{"formula": "AlGeBr₅", "sg": "Cc", "xc": "r²SCAN+rVV10", "mean Bader basin volume (Al) [Å³]": 5.5, "mean Bader basin volume (Ge) [Å³]": 21.2, "mean Bader basin volume (Br) [Å³]": 39.8}